compound	space group	method	result
LaAg2TeO6	P21/c	r2SCAN meta-GGA	sizes of spin moments (with spin-orbit coupling, Ag) 0.21 μB; net spin moment (with spin-orbit coupling) 0.99 μB per formula unit
francium molybdenum chloride Fr3MoCl6	P-31c	r²SCAN+U+rVV10	sizes of spin moments (with spin-orbit coupling, Mo) 2.17 μB; net spin moment (with spin-orbit coupling) 3.00 μB per formula unit
WFe4Ni15	P4/mmm	r2SCAN meta-GGA	sizes of spin moments (with spin-orbit coupling, Fe) 3.23 μB
copper titanium tantalum oxide Cu3Ti2Ta2O12	C2/m	r²SCAN+U	sizes of spin moments (with spin-orbit coupling, Cu) 0.69 μB